{"compound": "InSn", "space_group": "P63/mmc, No. 194", "method": "rev-vdW-DF2", "calculated E_gap [eV]": 0.0, "experiment": "InSn (phase not stated): band gap = 0 eV (a metal, no gap)"}
{"compound": "NbO5Ta", "space_group": "I4mm, No. 107", "method": "HSE06@PBE", "calculated E_gap [eV]": 3.2}